We ran r2SCAN, of the electrons alone, at long wavelengths on HZO in Pm and found that its index of refraction is 2.204 and its birefringence Δn is 0.077.
We ran r2SCAN, of the electrons alone, at long wavelengths on UTiV2O10 (uranium titanium vanadium oxide) in C2/c and found that its index of refraction is 2.432 and its birefringence Δn is 0.338.
We ran PBEsol, of the electrons alone, at long wavelengths on Pd2TiTe2 (palladium titanium telluride) in P-4m2 and found that its index of refraction is 4.714 and its birefringence Δn is 0.413.
We ran r2SCAN, of the electrons alone, at long wavelengths on Ba3WO6 in R-3 and found that its index of refraction is 2.048 and its birefringence Δn is 0.002.